Computed values

crystal & system & theory & remark & result \\
\hline
decomposition of surface-bound CH$_{3}$CHCHCH$_{2}$ to surface-bound CH$_{2}$CHCHCH$_{2}$ and hydrogen adatom on Ir(100) & - & rev-vdW-DF2 & this method missed its lab check & E$_{TS}$ − E$_{IS}$, with the adsorbed reactant as initial state 0.36 eV \\
the reaction CH3NH2* → CH2NH2* + H* on Al/Cu-terminated θ-CuAl2(101) & - & RPBE//rev-vdW-DF2 & - & E$_{TS}$ − E$_{IS}$, with the adsorbed reactant as initial state 1.84 eV; apparent activation energy relative to the gas-phase reactant 1.27 eV \\
reaction Ru(C2H5)Cp(CO)2* → Ru(C2H4)Cp(CO)2* + H* on Ru(0001) precovered with 10.1 O per nm² & slab cell with a surface area of 1.59 nm² & rev-vdW-DF2 & this method missed its lab check on clean surfaces' barriers & E$_{TS}$ − E$_{IS}$, with the adsorbed reactant as initial state 0.83 eV \\
CH$_{3}$CHCH$_{3}$* → CH$_{3}$CCH$_{3}$* + H* on Al/Cu-terminated η2-CuAl(001) (axes b < c < a) & - & optB88-vdW//rev-vdW-DF2 & the same calculation in rev-vdW-DF2 missed its lab check & E$_{TS}$ − E$_{IS}$, with the adsorbed reactant as initial state 1.52 eV \\
elementary step H$_{2}$O* → OH* + H* on PF$_{3}$-covered Rh(111) with 3.0 preadsorbed PF$_{3}$ per nm² & slab cell with a surface area of 1.01 nm² & optB88-vdW//rev-vdW-DF2 & the same calculation in rev-vdW-DF2 missed its lab check on clean surfaces' barriers & E$_{TS}$ − E$_{IS}$, with the adsorbed reactant as initial state 1.07 eV; reverse barrier referenced to the products adsorbed separately 0.97 eV; apparent activation energy relative to the gas-phase reactant 0.46 eV; transition-state energy relative to that on the clean surface, both referenced to the gas phase 0.02 eV \\
elementary step SiH$_{2}$I$_{2}$* → SiHI$_{2}$* + H* on the Ni/Si-terminated NiSi(111) surface precovered by 1.9 acac nm⁻² & 1.54 nm² cell, acac: acetylacetonate & optB88-vdW//rev-vdW-DF2 & the same calculation in rev-vdW-DF2 missed its lab check on clean surfaces' barriers; a lower path may have been missed; the saddle is mainly another motion than the bond's breaking & E$_{TS}$ − E$_{IS}$, with the adsorbed reactant as initial state 0.21 eV; reverse barrier referenced to the products adsorbed separately 1.25 eV; apparent activation energy relative to the gas-phase reactant -0.60 eV \\
H-elimination step cyclo[C(CH$_{2}$CH$_{3}$)(SiH$_{3}$)CHCHCHCH]* → cyclo[C(CH$_{2}$CH$_{3}$)(SiH$_{2}$)CHCHCHCH]* + H* on a CoSi$_{2}$(110) slab with Co/Si termination & - & optB88-vdW//rev-vdW-DF2 & the same calculation in rev-vdW-DF2 missed its lab check; the barrier may be too low, as DFT didn't follow the whole path; it probably has a faster way to split & E$_{TS}$ − E$_{IS}$, with the adsorbed reactant as initial state 0.84 eV; apparent activation energy relative to the gas-phase reactant -0.56 eV \\
the reaction AlH3(N(CH3)3)* → AlH2(N(CH3)3)* + H* on Al-terminated RuAl(100) precovered with 1.9 dmbd per nm² & 1.61 nm² cell, dmbd: 2,3-dimethylbutadiene & optB88-vdW//rev-vdW-DF2 & the same calculation in rev-vdW-DF2 missed its lab check on clean surfaces' barriers & E$_{TS}$ − E$_{IS}$, with the adsorbed reactant as initial state 1.12 eV; apparent activation energy relative to the gas-phase reactant -1.00 eV \\